DFT results

[r2SCAN] Y₈CuAl₂ [C2/m]: elastic constant (C46) = 3.5 GPa
[r2SCAN] Ca₂Rh₃Bi [R3̄m]: elastic constant (C11) = 171 GPa, elastic constant (C12) = 61.9 GPa, elastic constant (C13) = 82.5 GPa, elastic constant (C33) = 205 GPa, elastic constant (C44) = 35.8 GPa, elastic constant (C14) = 13.9 GPa
[r2SCAN+rVV10] YPS4 [P21/c]: elastic constant (C44) = 15.3 GPa, elastic constant (C55) = 18.6 GPa, elastic constant (C66) = 8.9 GPa, elastic constant (C15) = -7.2 GPa, elastic constant (C25) = -5.3 GPa, elastic constant (C35) = -14.8 GPa
[r2SCAN+rVV10] C₁₂H₁₂CdO₆ [C222₁]: elastic constant (C44) = 3.0 GPa, elastic constant (C55) = 15.9 GPa, elastic constant (C66) = 2.1 GPa
[r2SCAN+rVV10] C12H15NO [P21]: elastic constant (C46) = -0.7 GPa
[r2SCAN] Y₃CS₂ [C2/m]: elastic constant (C11) = 204 GPa, elastic constant (C12) = 51.1 GPa, elastic constant (C13) = 63.2 GPa, elastic constant (C22) = 205 GPa, elastic constant (C23) = 62.3 GPa, elastic constant (C33) = 182 GPa
[r2SCAN+U] NiP3O9 [Pbcm] (remark: elastically unstable): elastic constant (C11) = 77.0 GPa, elastic constant (C12) = 25.3 GPa, elastic constant (C13) = 18.3 GPa, elastic constant (C22) = 98.2 GPa, elastic constant (C23) = 33.3 GPa, elastic constant (C33) = 156 GPa
[r2SCAN+U] K₂Co(SO₄)₂·6H₂O [P2₁/c]: elastic constant (C11) = 39.6 GPa, elastic constant (C12) = 21.9 GPa, elastic constant (C13) = 21.8 GPa, elastic constant (C22) = 45.0 GPa, elastic constant (C23) = 16.8 GPa, elastic constant (C33) = 46.3 GPa
[r2SCAN+U] FeTiF₆ [P1̄]: elastic constant (C11) = 38.2 GPa, elastic constant (C12) = -13.3 GPa, elastic constant (C13) = 14.6 GPa, elastic constant (C22) = 38.8 GPa, elastic constant (C23) = 19.4 GPa, elastic constant (C33) = 63.1 GPa
[r2SCAN] Pt₂Ag₃Au₄ [C2/m]: elastic constant (C46) = 0.9 GPa
[r2SCAN] Li₂Sm₂Ge₃ [Cmcm]: elastic constant (C11) = 137 GPa, elastic constant (C12) = 27.7 GPa, elastic constant (C13) = 48.0 GPa, elastic constant (C22) = 159 GPa, elastic constant (C23) = 30.7 GPa, elastic constant (C33) = 112 GPa
[r2SCAN] La₂ZnAl [P4/mmm]: elastic constant (C11) = 67.9 GPa, elastic constant (C12) = 33.9 GPa, elastic constant (C13) = 39.0 GPa, elastic constant (C33) = 68.5 GPa, elastic constant (C44) = 36.7 GPa, elastic constant (C66) = 39.7 GPa
[r2SCAN] umbite-type K₂TiSi₃O₉·H₂O: elastic constant (C11) = 118 GPa, elastic constant (C12) = 20.3 GPa, elastic constant (C13) = 30.1 GPa, elastic constant (C22) = 102 GPa, elastic constant (C23) = 24.7 GPa, elastic constant (C33) = 154 GPa
[r2SCAN+U] ZnV₄(PO₄)₆ [P1̄]: elastic constant (C45) = -7.7 GPa, elastic constant (C46) = 0.9 GPa, elastic constant (C56) = -1.7 GPa
[r2SCAN] Ba₂AgSn₂ [C2/m]: elastic constant (C11) = 43.8 GPa, elastic constant (C12) = 26.5 GPa, elastic constant (C13) = 10.5 GPa, elastic constant (C22) = 57.4 GPa, elastic constant (C23) = 27.7 GPa, elastic constant (C33) = 59.2 GPa
[r2SCAN] stannite-type CuZn₂InS₄: elastic constant (C11) = 101 GPa, elastic constant (C12) = 63.4 GPa, elastic constant (C13) = 64.1 GPa, elastic constant (C33) = 102 GPa, elastic constant (C44) = 45.2 GPa, elastic constant (C66) = 43.0 GPa